## MgF2(110) facet, reaction Mg* + 2 F* + NH3(g) → Mg vacancy + MgF(NH2)(g) + HF(g) at a top Mg atom (originally bonded to 5 F), 1.58 nm² cell
r2SCAN+rVV10 results
remark: this method missed its lab check on which materials etch
energy change of the overall reaction per etched atom: 7.53 eV

## the reaction 1/2 [RhCl(PF3)2]2(g) + 1/2 Zn(C2H5)2(g) → Rh(s) + 1/2 ZnCl2(g) + 2 PF3(g) + 1/2 C2H4(g) + 1/2 C2H6(g)
ωB97M-V with measured sublimation enthalpies results
remark: this method missed its lab check
ΔH_rxn(298 K): -0.18 eV

## SiO2 on polar-face Al0.25Ga0.75N, N atom (bonded to 1 Al at 1.88 Å and 2 Ga at 1.92 to 1.93 Å; 0.0 Å from the defect's centre; 1.1 Å into the Al0.25Ga0.75N from the interface at the N face (000-1) of Al0.25Ga0.75N) at an N dangling bond (backed by two Ga and one Al) (charge 0; spin moment 1 μB; 1.1 Å into the Al0.25Ga0.75N from the interface at the N face (000-1) of Al0.25Ga0.75N) in a stack
HSE06 results
remark: one small model of the interface
nitrogen partial atomic charge (IAO scheme, ground state): -0.62 e

## amorphous In-Zn mixed oxide with a molar In-to-Zn ratio of 1:2, O atom (bonded to 1 In and 3 Zn; 3.76 Å from the defect) at an O vacancy (charge 0; the missing O was bonded to 1 In and 3 Zn; nearest metals Zn at 1.7 Å, Zn at 1.8 Å, In at 2.2 Å, Zn at 2.7 Å and In at 3.0 Å)
HSE06 on r2SCAN geometries results
remark: such values missed their lab check; a learned potential made the glass; it may ionize in a larger cell; includes a lasting rearrangement of the glass
¹⁷O C_Q: -1.54 MHz

## Si dangling bond (Ge, O, Si back bonds) near the interface in HfO2/SiO2/Si0.5Ge0.5(001) strained to match Si, 0.7 Å into the Si0.5Ge0.5 from interface 1, the upper (001) face of Si0.5Ge0.5 against SiO2, total charge 0, reaction: among the atoms of Si• + H2S, a step that breaks Ge-Si, Hf-S and S-H and forms Si-H and Si-S
r2SCAN results
remark: one path at one site in one model; a more direct path may be much lower; only H's modes are counted, with one too many at the saddle; not checked against measurements
zero-point energy correction to the forward activation energy, with hydrogen: -0.102 eV
zero-point energy correction to the forward activation energy, with deuterium: -0.072 eV
ZPE correction to the reverse activation energy (H): -0.085 eV
ΔZPE‡_rev (D): -0.060 eV
zero-point energy correction to the reaction energy, with hydrogen: -0.017 eV
zero-point energy correction to the reaction energy, with deuterium: -0.012 eV

## substitutional Zr on the Si site 4.5 Å below the Mo/Si-terminated (110) surface of tetragonal MoSi2
RPBE on rescaled rev-vdW-DF2 geometries results
remark: the same calculation in rev-vdW-DF2 missed its lab check on pure metals
energy to replace one silicon atom with zirconium using the elemental solids as reservoirs: 1.90 eV

## ZrO2 (Pca2₁) doped with Ti at 12.5% of the cation sublattice, (111) film at -2% biaxial strain, one quasi-random Zr28Ti4O64 cell, uniform polarization reversal with the polar and spacer layers swapping roles
r2SCAN+rVV10 results
remark: this method missed its lab check; real films switch at far lower fields
intrinsic Ec from the steepest slope of the path (forward): 7.8 MV/cm
intrinsic switching field from the maximum slope of the energy path, backward: 6.8 MV/cm

## *MoO2Br2 → *MoO2Br + *Br on Mo5Si3(110) (Si-terminated)
r2SCAN+rVV10//rev-vdW-DF2 results
remark: the same calculation in rev-vdW-DF2 missed its lab check; the barrier may be too low, as DFT didn't follow the whole path; it probably has a faster way to split
activation energy from the adsorbed reactant: 0.62 eV
Ea,app (from the gas-phase reactant): -2.72 eV

## h-BN (P63/mmc, No. 194), antisite N on the B sublattice complexed with antisite B on the N sublattice, at the measured lattice, charge -1, spin 1/2, about C1 symmetry, nucleus: N with 2 B at 1.38 to 1.45 Å and 1 N at 1.42 Å, part of the defect, 2.61 Å from the atom with the most spin
HSE06 results
remark: this charge is never the stable one
smallest-magnitude principal value of the ¹⁴N hyperfine tensor: -1.66 MHz
intermediate-magnitude principal value of the ¹⁴N hyperfine tensor: -2.48 MHz
principal ¹⁴N hyperfine coupling constant of largest magnitude: 4.57 MHz
core-polarization contribution to the ¹⁴N isotropic hyperfine coupling constant: -2.05 MHz

## V_C near the interface of SiO2 on polar 4H-SiC surfaces (interface model 3), 6.4 Å into the 4H-SiC from interface 1, the Si face, (0001), of 4H-SiC against SiO2, at a site bonded to 4 Si
TASK results
remark: one site in one model; shallow levels aren't counted
favored charge state with the Fermi energy at the 4H-SiC VBM: 2 e
lowest-formation-energy charge state at the 4H-SiC conduction band minimum: -2 e

## fluorinated (111) surface of cubic bixbyite Y2O3 with 3.1 bridging F atoms per nm², surface F atom (bonded to 3 Y; 0.3 Å above the adsorbate-free surface's top heavy atom) beside reacted SiMe3Cl (split into C3H9Si (on O) and Cl (on Y)), coverage 0.52 per nm²
r2SCAN+rVV10 results
remark: other products may be lower
shortest F–Y bond length: 2.38 Å
maximum bond distance r_max(F–Y): 2.43 Å

## the reaction HCO* → CO* + H* on Si-terminated ZrSi2(021) (axes c < a < b)
rev-vdW-DF2 results
breaking C-H bond distance at the TS: 1.54 Å
rigid-slab imaginary frequency at the first-order saddle point, given as a positive number: 1080 cm⁻¹
q_Bader(ads) at the TS: -1.39 e
E_ZPE(TS) − E_ZPE(IS): -0.15 eV